According to r2SCAN+rVV10, barium indium titanium sulfide (Ba<sub>2</sub>InTiS<sub>5</sub>) (#36) (at a temperature of 600 K) has a lattice thermal conductivity (κ<sub>l</sub>) along [100] of 1.2 W/mK, a b-axis lattice thermal conductivity of 0.62 W/mK and a lattice thermal conductivity κ<sub>l</sub> in the c direction of 0.76 W/mK.
At the r2SCAN and r2SCAN+rVV10 level, Ag2SnSe2S (Cmc21) shows a highest LO frequency of the IR-active modes of 321 1/cm.
According to r²SCAN, gadolinium bismuth oxide (Gd<sub>6</sub>BiO<sub>12</sub>) (#148) (remark: may be too low, without LO-TO splitting) has a maximum phonon frequency of 617 1/cm.
At the HSE06 with spin–orbit coupling level, electron carriers in silver mercury aluminum telluride (AgHg<sub>2</sub>AlTe<sub>4</sub>) (#121) shows a peak relaxation-time-normalized power factor at 300 K of 1.9 ×10¹⁰ W/(m K² s), a peak relaxation-time-normalized power factor at 600 K of 7.0 ×10¹⁰ W/(m K² s) and a peak relaxation-time-normalized power factor at 900 K of 15 ×10¹⁰ W/(m K² s).
At the r²SCAN level, chalcopyrite ZnSiAs<sub>2</sub> (#122) shows a square root of the per-axis mean-square displacement (MSD) of Zn at 298 K of 0.102 Å, a square root of the per-axis mean-square displacement (MSD) of Si at 298 K of 0.082 Å and a square root of the per-axis mean-square displacement (MSD) of As at 298 K of 0.083 Å.
According to r2SCAN with spin–orbit coupling, electrons in Si2SeS3 (Cm) has a S at carrier concentration 1e+18 cm⁻³ and T = 300 K of -538 μV K⁻¹, a S at carrier concentration 1e+19 cm⁻³ and T = 300 K of -340 μV K⁻¹, a S at carrier concentration 1e+20 cm⁻³ and T = 300 K of -153 μV K⁻¹ and a S at carrier concentration 1e+21 cm⁻³ and T = 300 K of -38 μV K⁻¹.
According to r2SCAN+rVV10 and r2SCAN, barium strontium calcium sulfide (BaSr<sub>2</sub>CaS<sub>4</sub>) (#10) has a wavenumber of the most intense infrared band of 159 1/cm, an integrated intensity of the strongest infrared absorption band of 657 km/mol, a total infrared intensity of 3056 km/mol and a highest LO frequency of the IR-active modes of 303 1/cm.
At the r2SCAN+rVV10 level, cesium copper sulfide (CsCuS<sub>4</sub>) (#19) shows an rms displacement u<sub>rms</sub> of S along [100] at T = 298 K of 0.112 Å, a b-axis RMS displacement of S at 298 K of 0.134 Å and a √⟨u_c²⟩ of S at 298 K of 0.149 Å.